Crystal & Symmetry & System & Functional & Remark & Result \\
\hline
AgGaO2 (silver gallium oxide) & I-42d & -2.4% axial strain in the [110] direction & hybrid DFT (HSE06) & - & average lateral strain 1.032 % \\
K4HClBr2 & P2/m & +0.75% biaxial strain in the (001) plane & DFT (r2SCAN) & without LO-TO splitting & maximum zone-center phonon frequency (no LO-TO splitting) 481 1/cm \\
AlNiGe & F-43m & under 12 GPa pressure & N12 & - & cell volume per atom 13.2 Å^3/atom \\
CuC4N2H4Cl2 & C2/m & under 3 GPa pressure & r²SCAN+D3(BJ) & - & longest N bond length in the first coordination shell 1.333 Å; volume change -9.083 % \\
Ga2InTe2Se & Cm & -3% biaxial strain parallel to (001) & r²SCAN+rVV10 & - & cell volume per atom 30.2 Å^3/atom \\
IrBaTe & P-6m2 & - & r²SCAN+rVV10 & doubtful & average electron speed at the Fermi level 3.819 10⁵ m/s \\
h-BN & P63/mmc & +3% shear strain between [11-20] and [1-100] & rVV10 & - & minimum optical phonon frequency ω_min at the Γ point (imaginary modes negative) 48.01 1/cm \\
NaTlS3 & Cm & - & DFT (r2SCAN) & - & static k value 14.8 \\
CuRuMo & I4mm & - & hybrid DFT (HSE06) & doubtful: it includes the strain energy of another functional's geometry & E_f 0.20 eV/atom \\
ZnCdPdSc & F-43m & - & DFT (r2SCAN) & - & E_f -0.47 eV/atom \\
ZnMgSSe & P-4m2 & +3% biaxial strain parallel to (001) & DFT (PBEsol) & without LO-TO splitting & maximum zone-center phonon frequency (no LO-TO splitting) 357 1/cm \\
CdSiF6 & R-3 & fixed HgSiF6 cell & DFT (r2SCAN) & without LO-TO splitting & maximum zone-center phonon frequency (no LO-TO splitting) 709 1/cm \\
SnAlNaTeSe3 & P1 & - & DFT (r2SCAN) & - & mean electronic dielectric constant ε∞ 5.451; long-wavelength refractive index n∞ averaged over polarisation directions 2.335 \\
theta-manganese mononitride & I4/mmm & +3% uniaxial deformation along [110], cell otherwise fixed & PBEsol+DMFT & - & calculated energy gap 0.00 eV \\
InZn3O4 & I-42m & - & DFT (LDA) & - & cell volume per atom 12.7 Å^3/atom \\
GaSc3O & Pm-3m & fixed Sc3AlO cell & PET-OMAD-S (machine-learned potential) & - & minimum optical phonon frequency ω_min at the Γ point (imaginary modes negative) 136.7 1/cm \\